Computed values

1. Ni10PdCo (Imm2, orthorhombic), neutral palladium antisite on the nickel site (Pd_Ni) (site 6 of 7), 36 atoms per supercell: r²SCAN+rVV10 N(E) within ~0.4 eV of EF 1.316 states/eV per atom, spin polarization ratio near the Fermi energy -77.56 %, total spin magnetic moment of the cell 28.37 Bohr magnetons, largest atomic spin magnetic moment 2.074 Bohr magnetons